Calculated properties

compound & space group & case & functional & result & measured \\
\hline
Li3Al2 & R-3m & Cd substituting for Al, under +1% of biaxial strain in the (0001) plane ({111} on the underlying cubic axes), 1 in 14 & r2SCAN+rVV10 & D(E) averaged from about 0.4 eV below to about 0.4 eV above E$_F$ 0.197 states/eV per atom & - \\
CdI2-type MgBr2 & P-3m1 & under -0.5% of biaxial strain in the (0001) plane & PBE+D3 & calculated largest energy gap near the Fermi level 4.382 eV; calculated energy of the lowest unoccupied state relative to the highest occupied state 4.382 eV & unstrained MgBr2 (P-3m1): band gap 8.2 eV \\
GeSi3 & P-4m2 & neutral Si vacancy (next to 4 Si), 64-atom cell & DFT (PBEsol) & calculated energy of the lowest unoccupied state relative to the highest occupied state 0.000 eV & - \\
(10$\bar{1}$0)-oriented AlInCu$_2$O$_4$ surface & P$\bar{3}$m1 & 13.5 Å thick film & r2SCAN+rVV10 & specific surface energy 0.71 J m-2 & - \\